Formula  Space group  Functional  Result
Zr6PdIn  I4/mmm  r²SCAN  colour CIELAB (L*) 83; colour CIELAB (a*) -2; colour CIELAB (b*) 10; colour CIELAB (C*) 10
ZrMn6GaSn5  P-6m2  r²SCAN  nearest neighbours (Mn–Ga) 2.66 Å; nearest neighbours (Mn–Sn) 2.69 Å; nearest neighbours (Zr–Sn) 2.97 Å
ScTiPt6  P4/mmm  r²SCAN  unscreened plasma energy of free electrons 3.64 eV; least unscreened plasma energy over polarisations 3.56 eV; lowest plasmon 11.54 eV; sunlight absorbed by an opaque piece 41 %; daylight through a 10 nm film 9 %; width of hyperbolic range 0.00 eV
CeSc(BO3)2  R-3  r²SCAN+U  nearest neighbours (B–O) 1.38 Å; nearest neighbours (Sc–O) 2.11 Å; nearest neighbours (Ce–O) 2.44 Å
Bi6GaNb3O18  P1  r²SCAN  bulk over shear modulus 1.59; longitudinal sound speed 4.11 km/s; transverse sound speed 2.40 km/s; mean sound speed 2.66 km/s; Debye temperature 332 K; minimum lattice thermal conductivity 0.87 W/(m K)
Ba4Ga2Te2S5  P4/mbm  r²SCAN+rVV10  volume 28.2 Å³ per atom
Cu6Au5In  Cmmm  r²SCAN  interband ε2 (3 eV) 8.0; interband ε2 (5 eV) 5.1
Ti4Ir7Ge6  Im-3m  r²SCAN  shear modulus 96.0 GPa; Young's modulus 252 GPa; Poisson ratio 0.31; density 12.7 g/cm³; hydrostatic bulk modulus 220 GPa; universal anisotropy index 0.02
TiTaO4  P21/c  r²SCAN+U  nearest neighbours (Ta–O) 1.97 Å; nearest neighbours (Ti–O) 2.00 Å
Ba2Pd6InB  R-3m  r²SCAN  nearest neighbours (Pd–B) 2.13 Å; nearest neighbours (Pd–In) 2.75 Å; nearest neighbours (Ba–Pd) 3.18 Å
LaCoAl2  Cmcm  r²SCAN  absorption of a small sphere in water (400 to 700 nm) 14 μm²/μm³; absorption of a small sphere in water (700 to 1350 nm) 5.3 μm²/μm³
Ca6Mg2P  Fm-3m  r²SCAN  magnetisation 0.024 T; spin polarisation at Fermi level -7 %
KNaAgPS4  I-4  r²SCAN  quadrupole coupling size (Na) 3.20 MHz; highest NQR line (Na) 1.60 MHz; field gradient Vzz (Ag) 8.83 ×10²¹ V/m²; field gradient's asymmetry (Ag) 0.00; field gradient Vzz (P) 0.50 ×10²¹ V/m²; field gradient's asymmetry (P) 0.00
YRuGe2  Immm  r²SCAN  states at the Fermi level 0.57 per eV per atom
Sc3Co2Ga  P4/mmm  r²SCAN  volume 16.7 Å³ per atom
La2Ag4GaAl3  P-4m2  r²SCAN  bulk modulus 82 GPa